harmonic transition-state theory on optB88-vdW//rev-vdW-DF2 gives the step HCOOH* → HCOO* + H* on hfac-precovered Rh(111) (1.3 hfac/nm²) (1.57 nm² cell, hfac: hexafluoroacetylacetonate) (remark: the same calculation in rev-vdW-DF2 missed its lab check on clean surfaces' barriers; any barrier to entering the layer is left out) a log₁₀ of the reaction probability per gas-surface collision at 300 °C, without blocking by the layer of 0.0.